First-principles data

Calculations on the (112̄0) intermetallic BaIr₂PdGa₄ surface in R3̄m, no. 166 (6.4 Å film) with BEEF-vdW yield a WF of 3.97 eV.
With LDA, we obtain for the (010) intermetallic Ni₃AgSn₂Bi surface in Cm, no. 8 (6.3 Å film) a WF of 4.63 eV.
With r2SCAN, we obtain for the (110) intermetallic Y₅PdIn₄ surface in P4/mmm, no. 123 (7.4 Å film) a WF of 3.61 eV.
With r2SCAN, we obtain for the (100) intermetallic LaSc₂Ga₂ surface in I4/mmm, no. 139 (4.4 Å film) a WF of 2.77 eV.